{"formula": "TiS₂", "sg": "P6₃mc", "xc": "r²SCAN + SOC", "remark": "The undoped crystal's own electrons and holes change the coefficient by 10 μV/K or more up to 10¹⁸ per cm³ at 300 K, up to 10²⁰ at 600 K and up to 10²⁰ at 900 K, and the second set's often at heavier doping and lower temperature too. Those values hang on the gap, and on giving electrons and holes the same relaxation time. r2SCAN usually makes a gap too narrow. HSE06 gives these bands a gap of 0.68 eV", "conductivity-to-relaxation-time ratio (undoped, a direction, 300 K) [×10¹⁸ per Ω m s]": 0.19, "conductivity-to-relaxation-time ratio (undoped, a direction, 600 K) [×10¹⁸ per Ω m s]": 3.6, "conductivity-to-relaxation-time ratio (undoped, a direction, 900 K) [×10¹⁸ per Ω m s]": 11, "intrinsic electrical conductivity in the c direction divided by the relaxation time at 300 K [×10¹⁸ per Ω m s]": 0.0072, "intrinsic electrical conductivity in the c direction divided by the relaxation time at 600 K [×10¹⁸ per Ω m s]": 0.18, "intrinsic electrical conductivity in the c direction divided by the relaxation time at 900 K [×10¹⁸ per Ω m s]": 1.2}
{"formula": "BiAs₃S₆", "sg": "P2₁/m", "xc": "HSE06 + SOC", "relaxation-time-normalized electrical conductivity of the undoped crystal at 600 K [×10¹⁸ per Ω m s]": 5.1e-05, "relaxation-time-normalized electrical conductivity of the undoped crystal at 900 K [×10¹⁸ per Ω m s]": 0.0046}
{"formula": "Nb3S5", "sg": "P1", "xc": "r²SCAN + SOC", "remark": "The undoped crystal's own electrons and holes change the coefficient by 10 μV/K or more up to 10²⁰ per cm³ at 300 K, up to 10²⁰ at 600 K and up to 10²¹ at 900 K, and the second set's often at heavier doping and lower temperature too. Those values hang on the overlap, and on giving electrons and holes the same relaxation time. r2SCAN can close a real gap. HSE06 gives these bands no gap", "intrinsic conductivity normalised by the scattering time τ along the axis of highest σ at 300 K [×10¹⁸ per Ω m s]": 5.9, "intrinsic conductivity normalised by the scattering time τ along the axis of highest σ at 600 K [×10¹⁸ per Ω m s]": 11, "intrinsic conductivity normalised by the scattering time τ along the axis of highest σ at 900 K [×10¹⁸ per Ω m s]": 17, "σ_2/τ (undoped, 300 K) [×10¹⁸ per Ω m s]": 4.6, "σ_2/τ (undoped, 600 K) [×10¹⁸ per Ω m s]": 8.2, "σ_2/τ (undoped, 900 K) [×10¹⁸ per Ω m s]": 12}
{"formula": "Ag₂CdSnSe₂S₂", "sg": "Fmm2", "xc": "HSE06 + SOC", "relaxation-time-normalized electrical conductivity of the undoped crystal at 600 K [×10¹⁸ per Ω m s]": 0.00058, "relaxation-time-normalized electrical conductivity of the undoped crystal at 900 K [×10¹⁸ per Ω m s]": 0.022}
{"formula": "In2SeS", "sg": "R3m", "xc": "r²SCAN + SOC", "remark": "The undoped crystal's own electrons and holes change the coefficient by 10 μV/K or more up to 10¹⁸ per cm³ at 300 K, up to 10¹⁹ at 600 K and up to 10²⁰ at 900 K, and the second set's often at heavier doping and lower temperature too. Those values, of which some even have their sign reversed, hang on the gap, and on giving electrons and holes the same relaxation time. r2SCAN usually makes a gap too narrow. HSE06 gives these bands a gap of 0.49 eV", "relaxation-time-normalized electrical conductivity of the undoped crystal at 300 K [×10¹⁸ per Ω m s]": 0.020, "relaxation-time-normalized electrical conductivity of the undoped crystal at 600 K [×10¹⁸ per Ω m s]": 0.73, "relaxation-time-normalized electrical conductivity of the undoped crystal at 900 K [×10¹⁸ per Ω m s]": 3.2}
{"formula": "MoCoB", "sg": "Pnma", "xc": "HSE06 + SOC", "conductivity-to-relaxation-time ratio (undoped, a direction, 300 K) [×10¹⁸ per Ω m s]": 77, "conductivity-to-relaxation-time ratio (undoped, a direction, 600 K) [×10¹⁸ per Ω m s]": 89, "conductivity-to-relaxation-time ratio (undoped, a direction, 900 K) [×10¹⁸ per Ω m s]": 100, "ratio of b-axis electrical conductivity to relaxation time at 300 K without doping [×10¹⁸ per Ω m s]": 130, "ratio of b-axis electrical conductivity to relaxation time at 600 K without doping [×10¹⁸ per Ω m s]": 140, "ratio of b-axis electrical conductivity to relaxation time at 900 K without doping [×10¹⁸ per Ω m s]": 150}
{"formula": "Zn₂TeSe", "sg": "R3m", "xc": "HSE06 + SOC", "relaxation-time-normalized electrical conductivity of the undoped crystal at 600 K [×10¹⁸ per Ω m s]": 1.2e-05, "relaxation-time-normalized electrical conductivity of the undoped crystal at 900 K [×10¹⁸ per Ω m s]": 0.0014}
{"formula": "AgInP₂Se₆", "sg": "P3̄1c", "xc": "HSE06 + SOC", "relaxation-time-normalized electrical conductivity of the undoped crystal at 900 K [×10¹⁸ per Ω m s]": 0.0015}
{"formula": "HgCdTe₂", "sg": "Cm", "xc": "HSE06 + SOC", "intrinsic conductivity normalised by the scattering time τ along the axis of highest σ at 300 K [×10¹⁸ per Ω m s]": 0.00015, "intrinsic conductivity normalised by the scattering time τ along the axis of highest σ at 600 K [×10¹⁸ per Ω m s]": 0.035, "intrinsic conductivity normalised by the scattering time τ along the axis of highest σ at 900 K [×10¹⁸ per Ω m s]": 0.26, "σ_2/τ (undoped, 300 K) [×10¹⁸ per Ω m s]": 0.00014, "σ_2/τ (undoped, 600 K) [×10¹⁸ per Ω m s]": 0.033, "σ_2/τ (undoped, 900 K) [×10¹⁸ per Ω m s]": 0.24}
{"formula": "Sc₄C₃", "sg": "I4̄3d", "xc": "r²SCAN + SOC", "remark": "The undoped crystal's own electrons and holes change the coefficient by 10 μV/K or more up to 10¹⁸ per cm³ at 600 K and up to 10¹⁹ at 900 K, and the second set's often at heavier doping and lower temperature too. Those values hang on the gap, and on giving electrons and holes the same relaxation time. r2SCAN usually makes a gap too narrow. HSE06 gives these bands a gap of 1.01 eV", "relaxation-time-normalized electrical conductivity of the undoped crystal at 300 K [×10¹⁸ per Ω m s]": 3.7e-05, "relaxation-time-normalized electrical conductivity of the undoped crystal at 600 K [×10¹⁸ per Ω m s]": 0.032, "relaxation-time-normalized electrical conductivity of the undoped crystal at 900 K [×10¹⁸ per Ω m s]": 0.44}
{"formula": "ZrTiSe₄", "sg": "P2/m", "xc": "r²SCAN + SOC", "remark": "The undoped crystal's own electrons and holes change the coefficient by 10 μV/K or more up to 10¹⁹ per cm³ at 300 K, up to 10²⁰ at 600 K and up to 10²⁰ at 900 K, and the second set's often at heavier doping and lower temperature too. Those values hang on the overlap, and on giving electrons and holes the same relaxation time. r2SCAN can close a real gap. HSE06 gives these bands a gap of 0.23 eV", "undoped σ/τ along the least conducting axis at 300 K [×10¹⁸ per Ω m s]": 1.5, "undoped σ/τ along the least conducting axis at 600 K [×10¹⁸ per Ω m s]": 4.3, "undoped σ/τ along the least conducting axis at 900 K [×10¹⁸ per Ω m s]": 8.4}
{"formula": "Cu₂CdSnSeS₃", "sg": "Cm", "xc": "HSE06 + SOC", "relaxation-time-normalized electrical conductivity of the undoped crystal at 600 K [×10¹⁸ per Ω m s]": 0.00038, "relaxation-time-normalized electrical conductivity of the undoped crystal at 900 K [×10¹⁸ per Ω m s]": 0.017}